Compound & Symmetry & Case & Functional & Remark & Result \\
\hline
amorphous InGaZnO4 (cooled at 3 K/ps) & - & O atom (bonded to 4 In; to 3 In without the defect; 3.93 Å from the defect) at an O vacancy (charge +2; the missing O was bonded to 2 In and 2 Zn; nearest metals Zn at 2.1 Å, In at 2.2 Å, In at 2.3 Å, Zn at 2.5 Å and Ga at 2.7 Å) & r2SCAN & not checked against measurements; a learned potential made the glass; includes a lasting rearrangement of the glass; without the cell's charged background, about 0.2 eV higher per unit of positive charge; with the core hole its sign may differ & O 1s binding energy shift without final-state effects, relative to the O average in the defect-free film -0.08 eV; defect-induced initial-state shift in the O 1s binding energy of the same atom 0.29 eV \\
ZrN(100) surface carrying 9.5 adsorbed oxygen atoms per nm², with no adsorbates beforehand & - & removal of one surface atom as Zr(g), 0.84 nm² slab cell & rev-vdW-DF2//r²SCAN+rVV10 & not checked against measurements; a rebuilt layer, which a real surface needn't reach; an upper bound; the slab may be too thin & E_removal (easiest site found, any ligands from the surface) 11.89 eV \\
hydroxylated α-Al2O3(0001), with 15.3 bridging OH per nm² & - & band of the symmetric Mo-Cl stretch of Cl bonded to Mo (mixed with the motion of the slab's own bonds; one mode per cell) at the reacting site before the step O-MoCl4* + H2O → O-MoCl3(OH)* + HCl (earlier: MoCl5 binds at O-H and loses Cl as HCl), 1.4 nm² cell & r²SCAN+rVV10 & less sure, as it couples to atoms that were held & band composition (share of the assigned motion) 73 % \\
glassy In2O3 & - & In atom (bonded to 6 O; 3.49 Å from the defect) at interstitial H (charge -1; as a hydroxyl; nearest metals In at 2.6 Å, In at 2.7 Å, In at 2.9 Å, In at 3.2 Å and In at 3.2 Å) & HSE06 on r²SCAN geometries & such values missed their lab check, which had only other elements; a learned potential made the glass; metals trap two of the electrons, and in HSE06 such forms are almost never as stable as charge +1; includes a lasting rearrangement of the glass & nuclear quadrupole interaction constant C_Q(¹¹⁵In) 258 MHz \\
rutile SnO2 & P42/mnm & Ta replacing Sn next to Ga replacing Sn, charge +1, spin 1/2, about Cs symmetry, nucleus: Sn with 6 O at 2.05 to 2.09 Å, 4.86 Å from the atom with the most spin, mean of 2 alike & DD-PBE0 on HSE06 geometries & the isotropic part lacks core polarization & isotropic ¹¹⁹Sn hyperfine coupling constant A_iso 12.3 MHz; anisotropic part (A∥ − a)/2 of the ¹¹⁹Sn hyperfine interaction -0.63 MHz \\
an adatom of B on free-standing monolayer 2H-MoSe2 & - & - & r²SCAN+rVV10 + spin-orbit coupling & the same atoms are lower as another defect; such values missed their lab check & (0/1-) defect level above the top of the valence band 1.50 eV; (0/1-) defect level below the bottom of the conduction band -0.03 eV; vacuum-referenced (0/-1) charge transition level -3.98 eV \\
Al1 N1 & - & N vacancy defect next to Y replacing Al, charge -1, spin 1, about Cs symmetry, nucleus: N with 4 Al at 1.91 to 1.95 Å and 1 Y at 2.89 Å, 2.89 Å from the atom with the most spin & r²SCAN on HSE06 geometries & the ground state is unsure; in a test radical the isotropic part was over 25% off the all-electron value & ¹⁴N isotropic hyperfine coupling constant 11.8 MHz; ¹⁴N anisotropic hyperfine constant b (A∥ = a + 2b) 0.96 MHz \\
O vacancy near the interface of amorphous Al2O3 on single-layer MoS2 & - & z = 2.6 Å into a-Al2O3 (z = 0 at interface 2), bonding neighbors: 3 Al & r²SCAN+rVV10 & one site in one model; a nearby site is lower; a lower state of another sort isn't counted; not converged with the cell's size; a lower structure may be missing; the same calculation in HSE06 missed its lab check & trap energy above the valence band of 1L MoS2, +2/+1 transition 1.38 eV \\
Mg1 O1 & - & Li replacing Mg, charge 0, spin 1/2, about C4v symmetry, nucleus: Mg with 6 O at 2.06 to 2.14 Å, 2.14 Å from the atom with the most spin, mean of 4 alike & r²SCAN on HSE06 geometries & HSE06, which gave the structure, may spread the hole too far & magnesium-25 quadrupole coupling constant eQV_zz/h 1.24 MHz; net unpaired spin inside the atomic Voronoi polyhedron -0.004 electrons \\
In1 P1 & - & antisite P on the In sublattice next to antisite P on the In sublattice, charge +2, Cs symmetry, local vibrational mode: the 4th highest of 12 found about its light atoms, shared by the defect's P and P & r2SCAN & the defect has a further local mode, which wasn't calculated; further local modes may be missing; may depend on the cell's size and k-points & mode kinetic-energy fraction on the defect's P with the smaller nearest P-P separation 0.44; E_kin(atom)/E_kin(mode) for P at 2.28 Å from the defect's P (higher ratio of 2 such atoms) 0.12; kinetic-energy weight of the mode on the defect P more distant from its closest P 0.12; fraction of the mode's kinetic energy on a P atom 2.28 Å from the defect P (smaller fraction of 2 such atoms) 0.12; E_kin(atom)/E_kin(mode) for P at 2.29 Å from the defect's P (higher ratio of 2 such atoms) 0.04; fraction of the mode's kinetic energy on a P atom 2.29 Å from the defect P (smaller fraction of 2 such atoms) 0.04 \\
Al3Sc & Pm-3m & randomly placed P atoms on Al sites, 12.0 per 100 lattice sites, or 16% of the Al sites, atoms at rest, averaged over directions & PBEsol + Kubo-Greenwood & - & ρ0 80.6 micro-ohm cm; residual electrical resistivity normalized by defect concentration 6.7 μΩ cm per % of sites \\
H–Si(100)(2×1) with one Si–H bond per dimer atom & - & band of the scissor of BH2 bonded to B (one mode per cell) at the reacting site after the step Si-H* + B2H6 → Si-B2H5* + H2, 1.2 nm² per periodic cell & r²SCAN+rVV10 & not checked against measurements; the product may have lower forms & IR intensity per cell with the field normal to the surface 5.2 km/mol \\
the reaction Si2H6* + F* → SiH3SiH2* + HF* on Rh(111) precovered with 9.9 F per nm² & - & 1.01 nm² cell & optB88-vdW//rev-vdW-DF2 & not checked against measurements; it may split as it lands; an adsorbed state may be short-lived & energy change of the surface reaction, each species adsorbed on its own -1.88 eV \\
antipolar Pbca-Hf0.5Zr0.5O2 with 6.25% of the host cations replaced by erbium and 1.56% of the oxygen sites left vacant to compensate & - & εxx = εyy = 0% referred to the polar phase's (001) plane, this phase's own lowest-energy orientation, one SQS realization, Hf15Zr15Er2O63 & r2SCAN & not checked against measurements; 4f levels left out & calculated electronic band gap (counting any defect levels) 4.0 eV \\
the gas-phase silylation Al(CH3)3 + Si2Cl6 → Al(SiCl3)(CH3)2 + SiCl3CH3 & - & - & transition-state theory with Eckart tunneling on PW6B95-D3(BJ)//ωB97X-D3(BJ) & not checked against measurements & log₁₀ of the second-order rate constant (cm³ molecule⁻¹ s⁻¹) in the infinite-pressure limit at 100 °C -27.3; log₁₀ of the second-order rate constant (cm³ molecule⁻¹ s⁻¹) in the infinite-pressure limit at 200 °C -24.8; log₁₀ of the second-order rate constant (cm³ molecule⁻¹ s⁻¹) in the infinite-pressure limit at 300 °C -23.1; log₁₀ of the second-order rate constant (cm³ molecule⁻¹ s⁻¹) in the infinite-pressure limit at 400 °C -21.9 \\
one Zr atom on free-standing monolayer 1T-HfSe2 with one Se vacancy in the upper face & - & - & RPBE on r²SCAN+rVV10 geometries & the same calculation in r2SCAN+rVV10 missed its lab check; a site away from the opening is lower & binding strength at the deepest site, measured from the isolated atom (positive if bound) 4.52 eV; relative energy of the deepest site (zero: adatom on pristine sheet) -0.13 eV \\
wurtzite GaN & P63mc & Sn on Ga's site next to a vacancy of Ga, charge 0, spin 1, about Cs symmetry, nucleus: N with 3 Ga at 1.92 to 1.93 Å, with the most spin, mean of 2 alike & PBEsol on HSE06 geometries & - & ¹⁴N isotropic hyperfine coupling constant 12.3 MHz; ¹⁴N anisotropic hyperfine constant b (A∥ = a + 2b) 15.2 MHz; CQ(¹⁴N) 2.65 MHz; net unpaired spin inside the atomic Voronoi polyhedron 0.677 electrons \\
hexagonal La2O3 & P-3m1 & Ga replacing La & r²SCAN with HSE06 band edges & a further charge may be stable & lowest stable net charge -2 e \\
CoCl2(10-14) with one added CoCl2 unit & - & reaction Co(THF)* + 2 Cl* → CoCl2(THF)(g) at the added Co atom (originally bonded to 4 Cl), 1.49 nm² cell & RPBE//r²SCAN+rVV10 & not checked against measurements; its electronic state is in doubt & energy cost of releasing the etch product from the surface into the gas phase 0.18 eV \\
Si0.5Ge0.5(100), with OH on each dimer's Si and H on its Ge, on alternate sides of the row & - & N atom (in F2N; bonded to 2 F, and to Ge of the surface) of reacted NF3 (split into F2N (on Ge) and F (on Si)), coverage 0.82 per nm² & r²SCAN on r²SCAN+rVV10 geometries & one random arrangement of the alloy; other products may be lower; less sure, as electrons probably drifted into a level that the hole pulls down & Bader charge on N in the core-hole state, including the charge of the hole 0.06 e; ΔN_Bader of the adsorbate (core-hole state minus ground state, overestimates charge transfer) 0.62 \\
HfO2 & Pca21 & Zr on Hf's site next to Zr on Hf's site, charge -1, spin 1/2, about C1 symmetry, nucleus: Zr with 7 O at 2.08 to 2.40 Å, part of the defect, 3.23 Å from the atom with the most spin & PBEsol on HSE06 geometries & the electron may be partly the host's own & net unpaired spin inside the atomic Voronoi polyhedron 0.258 electrons \\
hydroxylated α-cristobalite SiO2(101) (single silanols, 4.9 OH/nm²) & - & reaction O-Zr(NMe2)(OH)2* + H2O → O-Zr(OH)3* + HNMe2 (co-reactant's ligand exchange; following O-H* + Zr(NMe2)4 → O-Zr(NMe2)3* + HNMe2 and then O-Zr(NMe2)3* + H2O → O-Zr(NMe2)2(OH)* + HNMe2 and then O-Zr(NMe2)2(OH)* + H2O → O-Zr(NMe2)(OH)2* + HNMe2; the grafted Zr is bonded to one O and one OH of the surface), A_cell = 1.63 nm² & r²SCAN+rVV10 & - & saddle-point distance R(H···N) of the bond formed in the reaction 1.51 Å; saddle-point distance R(Zr···O) of the bond formed in the reaction 2.36 Å; TS bond length of the scissile O-H bond 1.09 Å; TS bond length of the scissile Zr-N bond 2.16 Å; lower bound on the imaginary frequency of the transition state 308 cm^-1 \\
hydroxylated m-ZrO2(-111) with 4.5 bridging OH/nm² & - & band of the O-H stretch of OH bonded to Hf and Zr (one mode per cell) at the reacting site after the step O-HfCl3* + H2O → O-HfCl2(OH)* + HCl (earlier: HfCl4 binds at O-H and loses Cl as HCl), 1.3 nm² per periodic cell & rev-vdW-DF2 & the product may have lower forms & mean internuclear distance r of the bonds taking part in the stretch 0.977 Å \\
clean Al(111) surface & - & N atom (bonded to 2 C and Si, and to Al of the surface) of intact adsorbed SiH3(NMe2), adsorption density 0.91 nm⁻² & PBEsol ΔSCF on r²SCAN+rVV10 geometries & its lab check passed, but had no case like this & N 1s BE (vs. EF, one-point calibration to experiment) 400.28 eV \\
θ-TaN(0001) with a full layer of NH in the next N sites and adsorbed SF6 & - & molecularly adsorbed at 1.12 per nm² & r²SCAN+rVV10 & an idealized termination; at best metastable, as a reacted form is lower in r2SCAN+rVV10 & sum of the net atomic Bader charges over the adsorbate -0.03 e; adsorbate-induced work-function shift, Δφ 0.02 eV \\
pseudomorphic Rh on bare cubic TaN(100) & - & - & r²SCAN+rVV10 & this method missed its lab check on wetting; depends on the slab's thickness, as the crystal is unstable; includes a change of the substrate itself; a soft, vacancy-free slab, unlike the real crystal & ΔE per atom for adding monolayer 2 from unstrained bulk metal 0.56 eV \\
reaction Ni(CH2CHCH2)(Cp)* → Ni(CH2CHCH2)* + (Cp)* on Si-terminated NiSi2(111) precovered with 2.6 N(CH3)2 per nm² & - & slab cell with a surface area of 1.15 nm² & harmonic transition-state theory on RPBE//rev-vdW-DF2 & may be too fast, as any rise to the separated fragments isn't counted; the reactant is unbound in this method, so this means little & log10(kf/s⁻¹) at 200 °C 7.9; log10(kf/s⁻¹) at 300 °C 8.9; log10(kf/s⁻¹) at 400 °C 9.5 \\
F-43m GaP host with tin incorporated at 3.12% of the gallium lattice positions (7.7×10²⁰ cm⁻³) & - & periodic neutral impurities, r2SCAN lattice of the undoped host, spin-orbit coupling neglected & LAK on r²SCAN geometries & not checked against measurements & ratio of doped to pristine band group velocity at the Fermi level, with supercell folding corrected for 0.95; retained spectral weight (unfolded band, Fermi surface) 85 %; Sn band character at EF 9.4 %; Fermi-surface band character from the original atom on the dopant site, before substitution 1.9 % \\
non-crystalline In-Ga oxide of metal composition In:Ga = 1:1 & - & hydroxyl's O at interstitial H (charge +1) & LAK ΔSCF on r²SCAN geometries & a learned potential made the glass; without the cell's charged background, about 0.2 eV higher per unit of positive charge; some sites include a lasting rearrangement of the glass & O 1s XPS binding-energy shift from the element's mean in the defect-free film (32-site average) 1.49 eV; O 1s core-level binding energy shift relative to the O average in the defect-free film (minimum over 32 sites) 0.66 eV; ΔBE(O 1s) relative to the O mean in the defect-free film (max of 32 sites) 2.25 eV; mean O 1s binding energy of the 5 sites bound to 2 In minus that of all O atoms in the defect-free film 1.22 eV; O 1s core-level binding energy shift relative to the O average in the defect-free film, averaged over the 9 sites bonded to 2 In and 1 Ga 1.54 eV; mean O 1s binding energy of the 5 sites bound to 3 In minus that of all O atoms in the defect-free film 1.61 eV \\
Mn at the coincidence interface of Mo(110) with TiN(001) & - & one solute atom per 0.84 nm², matched at 12:10 surface cells, rotated by 26.2°, TiN strained by -1.9% and -4.1% & RPBE & the same calculation in r2SCAN missed its lab check; an idealized interface, with no sites tried inside the TiN; the fracture surfaces are metastable & Δ(2γ_int) per solute atom in the Rice-Wang model, solute on the TiN fracture surface (negative = embrittling) 2.45 eV \\
non-crystalline Ga-Zn oxide of metal composition Ga:Zn = 5:1 & - & O atom (of a hydroxyl; neighbours Ga at 1.83 Å (which has 4 O), Ga at 2.06 Å (5 O); H at 0.973 Å; 0.97 Å from the defect) at interstitial H (charge +1; as a hydroxyl; nearest metals Ga at 2.4 Å, Zn at 2.6 Å, Ga at 2.6 Å, Zn at 3.1 Å and Ga at 3.1 Å), convolved with a 1 eV broadening function, energies calibrated on the observed peak of ZnO & r²SCAN with a full core hole & such values missed their lab check; a learned potential made the glass; includes a lasting rearrangement of the glass & O K-edge absorption threshold (taken at a cross-section of 0.25 Mb) 533.95 eV; O K-edge absorption centroid position in the 528–548 eV window 539.80 eV; O K-edge XAS peak position (1st of 3 peaks) 536.7 eV; O K-edge XAS peak position (peak 2 of 3) 540.0 eV; energy of the 3rd of 3 absorption maxima at the oxygen K edge 542.1 eV \\
tetragonal (P42/nmc) HfO2 co-doped with 3.12 at.% Sr and 3.12 at.% Mo (cation basis) & - & unstressed, disorder represented by a single Hf30SrMoO64 quasirandom cell & HSE06 on r²SCAN+rVV10 geometries & not checked against measurements; the tetragonal cell is distorted, and is tetragonal only on average & highest occupied electronic level measured from that of the polar Pca2_1 structure, with energies lined up at the anions -0.17 eV; CBM position referenced to the CBM of the polar Pca21 phase, using anion alignment 0.47 eV \\